Relaxed structures from a DFT study of CH3CH adsorbed on Rh(100)

They can include metastable forms and reference structures, such as a clean host or a free molecule. Learned potentials proposed many of the starting structures, and made any amorphous part.

A slab (C2H4Rh80), relaxed in rev-vdW-DF2 with the first 48 atoms held:
86
Lattice="10.7803 0 0 0 10.7803 0 0 0 25" pbc="T T F"
Rh 0 0 6
Rh 2.695 0 6
Rh 5.39 0 6
Rh 8.085 0 6
Rh 0 2.695 6
Rh 2.695 2.695 6
Rh 5.39 2.695 6
Rh 8.085 2.695 6
Rh 0 5.39 6
Rh 2.695 5.39 6
Rh 5.39 5.39 6
Rh 8.085 5.39 6
Rh 0 8.085 6
Rh 2.695 8.085 6
Rh 5.39 8.085 6
Rh 8.085 8.085 6
Rh 1.347 1.347 7.906
Rh 4.043 1.347 7.906
Rh 6.738 1.347 7.906
Rh 9.433 1.347 7.906
Rh 1.347 4.043 7.906
Rh 4.043 4.043 7.906
Rh 6.738 4.043 7.906
Rh 9.433 4.043 7.906
Rh 1.347 6.738 7.906
Rh 4.043 6.738 7.906
Rh 6.738 6.738 7.906
Rh 9.433 6.738 7.906
Rh 1.347 9.433 7.906
Rh 4.043 9.433 7.906
Rh 6.738 9.433 7.906
Rh 9.433 9.433 7.906
Rh 0 0 9.811
Rh 2.695 0 9.811
Rh 5.39 0 9.811
Rh 8.085 0 9.811
Rh 0 2.695 9.811
Rh 2.695 2.695 9.811
Rh 5.39 2.695 9.811
Rh 8.085 2.695 9.811
Rh 0 5.39 9.811
Rh 2.695 5.39 9.811
Rh 5.39 5.39 9.811
Rh 8.085 5.39 9.811
Rh 0 8.085 9.811
Rh 2.695 8.085 9.811
Rh 5.39 8.085 9.811
Rh 8.085 8.085 9.811
Rh 1.347 1.345 11.729
Rh 4.043 1.349 11.729
Rh 6.739 1.345 11.729
Rh 9.433 1.348 11.731
Rh 1.345 4.042 11.728
Rh 4.043 4.042 11.731
Rh 6.741 4.042 11.728
Rh 9.433 4.042 11.731
Rh 1.347 6.738 11.736
Rh 4.043 6.734 11.739
Rh 6.739 6.738 11.736
Rh 9.433 6.742 11.742
Rh 1.345 9.432 11.733
Rh 4.043 9.436 11.739
Rh 6.74 9.432 11.733
Rh 9.433 9.427 11.74
Rh 2.686 5.375 13.548
Rh 5.399 5.375 13.548
Rh 2.681 0.015 13.551
Rh 5.405 0.015 13.551
Rh 0.003 2.695 13.555
Rh 2.695 2.695 13.553
Rh 5.39 2.695 13.553
Rh 8.082 2.695 13.555
Rh -0.001 5.39 13.554
Rh 8.086 5.39 13.554
Rh 0.014 8.086 13.561
Rh 2.724 8.088 13.645
Rh 5.362 8.088 13.645
Rh 8.071 8.086 13.561
Rh 8.088 10.779 13.554
Rh 10.777 10.779 13.554
C 4.043 8.041 15.201
H 4.043 7.032 15.657
H 4.043 10.15 15.791
C 4.043 9.133 16.233
H 3.153 9.05 16.883
H 4.933 9.05 16.884

A slab (C2H4Rh80), relaxed in rev-vdW-DF2 with the first 48 atoms held:
86
Lattice="10.7803 0 0 0 10.7803 0 0 0 25" pbc="T T F"
Rh 0 0 6
Rh 2.695 0 6
Rh 5.39 0 6
Rh 8.085 0 6
Rh 0 2.695 6
Rh 2.695 2.695 6
Rh 5.39 2.695 6
Rh 8.085 2.695 6
Rh 0 5.39 6
Rh 2.695 5.39 6
Rh 5.39 5.39 6
Rh 8.085 5.39 6
Rh 0 8.085 6
Rh 2.695 8.085 6
Rh 5.39 8.085 6
Rh 8.085 8.085 6
Rh 1.347 1.347 7.906
Rh 4.043 1.347 7.906
Rh 6.738 1.347 7.906
Rh 9.433 1.347 7.906
Rh 1.347 4.043 7.906
Rh 4.043 4.043 7.906
Rh 6.738 4.043 7.906
Rh 9.433 4.043 7.906
Rh 1.347 6.738 7.906
Rh 4.043 6.738 7.906
Rh 6.738 6.738 7.906
Rh 9.433 6.738 7.906
Rh 1.347 9.433 7.906
Rh 4.043 9.433 7.906
Rh 6.738 9.433 7.906
Rh 9.433 9.433 7.906
Rh 0 0 9.811
Rh 2.695 0 9.811
Rh 5.39 0 9.811
Rh 8.085 0 9.811
Rh 0 2.695 9.811
Rh 2.695 2.695 9.811
Rh 5.39 2.695 9.811
Rh 8.085 2.695 9.811
Rh 0 5.39 9.811
Rh 2.695 5.39 9.811
Rh 5.39 5.39 9.811
Rh 8.085 5.39 9.811
Rh 0 8.085 9.811
Rh 2.695 8.085 9.811
Rh 5.39 8.085 9.811
Rh 8.085 8.085 9.811
Rh 4.037 1.339 11.743
Rh 6.739 1.347 11.735
Rh 1.34 1.353 11.729
Rh 9.428 1.354 11.722
Rh 1.343 4.043 11.738
Rh 4.043 4.043 11.732
Rh 6.738 4.043 11.729
Rh 9.434 4.043 11.735
Rh 1.34 6.733 11.73
Rh 4.037 6.746 11.743
Rh 6.739 6.738 11.735
Rh 9.427 6.731 11.722
Rh 1.362 9.433 11.716
Rh 4.06 9.433 11.732
Rh 6.752 9.433 11.74
Rh 9.44 9.433 11.732
Rh 2.718 0.033 13.581
Rh 5.41 0.003 13.557
Rh 8.102 0.006 13.554
Rh 2.695 2.712 13.554
Rh 5.391 2.696 13.556
Rh 8.088 2.694 13.555
Rh 10.772 2.686 13.555
Rh 2.694 5.374 13.554
Rh 5.391 5.389 13.556
Rh 8.088 5.391 13.555
Rh 10.772 5.399 13.554
Rh 0.036 8.104 13.628
Rh 2.718 8.052 13.581
Rh 5.41 8.082 13.557
Rh 8.102 8.079 13.553
Rh 0.036 10.762 13.627
C 1.013 9.434 14.836
H 2.248 9.435 14.836
C 0.69 9.433 16.318
H 10.382 9.427 16.474
H 1.118 8.544 16.811
H 1.106 10.327 16.811

A slab (C2H4Rh80), relaxed in rev-vdW-DF2 with the first 48 atoms held:
86
Lattice="10.7803 0 0 0 10.7803 0 0 0 25" pbc="T T F"
Rh 0 0 6
Rh 2.695 0 6
Rh 5.39 0 6
Rh 8.085 0 6
Rh 0 2.695 6
Rh 2.695 2.695 6
Rh 5.39 2.695 6
Rh 8.085 2.695 6
Rh 0 5.39 6
Rh 2.695 5.39 6
Rh 5.39 5.39 6
Rh 8.085 5.39 6
Rh 0 8.085 6
Rh 2.695 8.085 6
Rh 5.39 8.085 6
Rh 8.085 8.085 6
Rh 1.347 1.347 7.906
Rh 4.043 1.347 7.906
Rh 6.738 1.347 7.906
Rh 9.433 1.347 7.906
Rh 1.347 4.043 7.906
Rh 4.043 4.043 7.906
Rh 6.738 4.043 7.906
Rh 9.433 4.043 7.906
Rh 1.347 6.738 7.906
Rh 4.043 6.738 7.906
Rh 6.738 6.738 7.906
Rh 9.433 6.738 7.906
Rh 1.347 9.433 7.906
Rh 4.043 9.433 7.906
Rh 6.738 9.433 7.906
Rh 9.433 9.433 7.906
Rh 0 0 9.811
Rh 2.695 0 9.811
Rh 5.39 0 9.811
Rh 8.085 0 9.811
Rh 0 2.695 9.811
Rh 2.695 2.695 9.811
Rh 5.39 2.695 9.811
Rh 8.085 2.695 9.811
Rh 0 5.39 9.811
Rh 2.695 5.39 9.811
Rh 5.39 5.39 9.811
Rh 8.085 5.39 9.811
Rh 0 8.085 9.811
Rh 2.695 8.085 9.811
Rh 5.39 8.085 9.811
Rh 8.085 8.085 9.811
Rh 1.346 1.348 11.735
Rh 6.745 1.343 11.73
Rh 9.438 1.341 11.722
Rh 4.048 1.356 11.743
Rh 1.334 4.043 11.74
Rh 4.026 4.043 11.732
Rh 6.723 4.043 11.715
Rh 9.426 4.043 11.732
Rh 1.346 6.737 11.735
Rh 4.048 6.729 11.743
Rh 6.745 6.742 11.729
Rh 9.438 6.744 11.722
Rh 1.348 9.433 11.729
Rh 4.042 9.433 11.732
Rh 6.742 9.433 11.738
Rh 9.431 9.433 11.735
Rh 8.093 0.009 13.555
Rh 10.777 0.001 13.555
Rh 2.675 2.692 13.557
Rh 5.367 2.663 13.581
Rh 8.05 2.714 13.627
Rh 10.764 2.689 13.554
Rh 2.675 5.393 13.557
Rh 5.367 5.422 13.581
Rh 8.05 5.372 13.627
Rh 10.764 5.396 13.553
Rh 2.694 8.086 13.556
Rh 5.391 8.101 13.554
Rh 8.093 8.076 13.555
Rh 10.777 8.084 13.555
Rh 2.694 10.779 13.556
Rh 5.391 10.764 13.554
H 5.831 4.044 14.83
C 7.07 4.042 14.833
C 7.386 4.042 16.317
H 8.474 4.039 16.479
H 6.96 3.151 16.807
H 6.964 4.934 16.808

A slab (C2H4Rh80), relaxed in rev-vdW-DF2 with the first 48 atoms held:
86
Lattice="10.7803 0 0 0 10.7803 0 0 0 25" pbc="T T F"
Rh 0 0 6
Rh 2.695 0 6
Rh 5.39 0 6
Rh 8.085 0 6
Rh 0 2.695 6
Rh 2.695 2.695 6
Rh 5.39 2.695 6
Rh 8.085 2.695 6
Rh 0 5.39 6
Rh 2.695 5.39 6
Rh 5.39 5.39 6
Rh 8.085 5.39 6
Rh 0 8.085 6
Rh 2.695 8.085 6
Rh 5.39 8.085 6
Rh 8.085 8.085 6
Rh 1.347 1.347 7.906
Rh 4.043 1.347 7.906
Rh 6.738 1.347 7.906
Rh 9.433 1.347 7.906
Rh 1.347 4.043 7.906
Rh 4.043 4.043 7.906
Rh 6.738 4.043 7.906
Rh 9.433 4.043 7.906
Rh 1.347 6.738 7.906
Rh 4.043 6.738 7.906
Rh 6.738 6.738 7.906
Rh 9.433 6.738 7.906
Rh 1.347 9.433 7.906
Rh 4.043 9.433 7.906
Rh 6.738 9.433 7.906
Rh 9.433 9.433 7.906
Rh 0 0 9.811
Rh 2.695 0 9.811
Rh 5.39 0 9.811
Rh 8.085 0 9.811
Rh 0 2.695 9.811
Rh 2.695 2.695 9.811
Rh 5.39 2.695 9.811
Rh 8.085 2.695 9.811
Rh 0 5.39 9.811
Rh 2.695 5.39 9.811
Rh 5.39 5.39 9.811
Rh 8.085 5.39 9.811
Rh 0 8.085 9.811
Rh 2.695 8.085 9.811
Rh 5.39 8.085 9.811
Rh 8.085 8.085 9.811
Rh 1.347 1.333 11.715
Rh 4.047 1.356 11.73
Rh 6.738 1.352 11.738
Rh 9.428 1.355 11.73
Rh 1.348 4.036 11.732
Rh 4.049 4.048 11.722
Rh 6.738 4.041 11.735
Rh 9.427 4.048 11.722
Rh 1.347 6.724 11.74
Rh 4.042 6.737 11.735
Rh 6.738 6.738 11.729
Rh 9.433 6.736 11.735
Rh 1.347 9.416 11.732
Rh 4.034 9.438 11.743
Rh 6.737 9.432 11.732
Rh 9.441 9.438 11.743
Rh 5.406 0.001 13.554
Rh 8.069 0 13.554
Rh 0.019 2.659 13.627
Rh 2.676 2.66 13.628
Rh 5.381 2.703 13.555
Rh 8.094 2.703 13.555
Rh 2.701 5.373 13.553
Rh 5.389 5.387 13.555
Rh 8.086 5.387 13.555
Rh 10.774 5.373 13.554
Rh 2.698 8.065 13.557
Rh 5.391 8.084 13.556
Rh 8.084 8.084 13.556
Rh 10.777 8.065 13.557
Rh 2.727 10.757 13.581
Rh 10.747 10.757 13.581
H 1.347 0.439 14.828
C 1.347 1.679 14.833
C 1.344 1.992 16.317
H 1.348 3.079 16.48
H 0.449 1.57 16.804
H 2.233 1.563 16.81

A slab (C2H4Rh80), relaxed in rev-vdW-DF2 with the first 48 atoms held:
86
Lattice="10.7803 0 0 0 10.7803 0 0 0 25" pbc="T T F"
Rh 0 0 6
Rh 2.695 0 6
Rh 5.39 0 6
Rh 8.085 0 6
Rh 0 2.695 6
Rh 2.695 2.695 6
Rh 5.39 2.695 6
Rh 8.085 2.695 6
Rh 0 5.39 6
Rh 2.695 5.39 6
Rh 5.39 5.39 6
Rh 8.085 5.39 6
Rh 0 8.085 6
Rh 2.695 8.085 6
Rh 5.39 8.085 6
Rh 8.085 8.085 6
Rh 1.347 1.347 7.906
Rh 4.043 1.347 7.906
Rh 6.738 1.347 7.906
Rh 9.433 1.347 7.906
Rh 1.347 4.043 7.906
Rh 4.043 4.043 7.906
Rh 6.738 4.043 7.906
Rh 9.433 4.043 7.906
Rh 1.347 6.738 7.906
Rh 4.043 6.738 7.906
Rh 6.738 6.738 7.906
Rh 9.433 6.738 7.906
Rh 1.347 9.433 7.906
Rh 4.043 9.433 7.906
Rh 6.738 9.433 7.906
Rh 9.433 9.433 7.906
Rh 0 0 9.811
Rh 2.695 0 9.811
Rh 5.39 0 9.811
Rh 8.085 0 9.811
Rh 0 2.695 9.811
Rh 2.695 2.695 9.811
Rh 5.39 2.695 9.811
Rh 8.085 2.695 9.811
Rh 0 5.39 9.811
Rh 2.695 5.39 9.811
Rh 5.39 5.39 9.811
Rh 8.085 5.39 9.811
Rh 0 8.085 9.811
Rh 2.695 8.085 9.811
Rh 5.39 8.085 9.811
Rh 8.085 8.085 9.811
Rh 4.043 1.347 11.736
Rh 6.738 1.343 11.742
Rh 9.432 1.347 11.736
Rh 1.347 1.35 11.739
Rh 1.347 4.043 11.731
Rh 4.046 4.043 11.728
Rh 6.738 4.043 11.731
Rh 9.43 4.043 11.728
Rh 1.347 6.735 11.729
Rh 4.043 6.74 11.729
Rh 6.738 6.737 11.731
Rh 9.432 6.74 11.729
Rh 1.347 9.429 11.739
Rh 4.045 9.434 11.733
Rh 6.738 9.438 11.74
Rh 9.431 9.434 11.733
Rh 2.704 2.71 13.548
Rh 10.771 2.71 13.548
Rh 5.376 -0.001 13.561
Rh 8.1 -0.001 13.561
Rh 5.391 2.695 13.554
Rh 8.085 2.695 13.554
Rh 0 5.39 13.553
Rh 2.695 5.39 13.553
Rh 5.387 5.391 13.555
Rh 8.088 5.391 13.555
Rh 2.71 8.07 13.551
Rh 5.393 8.086 13.554
Rh 8.082 8.086 13.554
Rh 10.765 8.07 13.551
Rh 0.029 10.777 13.645
Rh 2.666 10.777 13.645
C 1.348 0.034 15.201
H 1.348 1.04 15.663
H 1.348 8.702 15.776
C 1.348 9.716 16.226
H 0.458 9.793 16.877
H 2.238 9.793 16.877
